| crystal | space group | case | functional | result |
|---|---|---|---|---|
| Mg3SiO | Imma | - | r²SCAN | ΔEf -1.14 eV per atom |
| Ac2HfN2S2 | I4/mmm | +1.5% uniaxial strain along [001] | GGA-PBEsol | directionally averaged hole effective mass (harmonic mean) 0.342 m₀; strain-induced change in total energy 2.099 meV atom⁻¹; uniaxial stress (tension positive) 2.289 GPa |
| GaLiRh4Ge2 | P4/mmm, tetragonal | - | PET-OMat-S (machine-learned potential) | ΔEf -0.59 eV per atom |
| NiPdSi | P4/nmm, tetragonal | - | r2SCAN+rVV10 | density of states N(E) averaged over approximately EF ± 0.2 eV 0.129 states/eV per atom |